DFT results

B2 rhodium aluminide (space group Pm$\bar{3}$m, #221), $\mathrm{Ge_{Rh}}$ defect, 1 in 32
functional: r2SCAN+rVV10+SOC
remark: doubtful
substitution energy: 3.94 eV

TiS$_3$ (titanium trisulfide) (space group P2$_1$/m, #11), $\mathrm{Pt_{Ti}}$ defect, 1 in 8
functional: HSE06 hybrid DFT
remark: doubtful: it includes the strain energy of another functional's geometry
substitution energy: 4.49 eV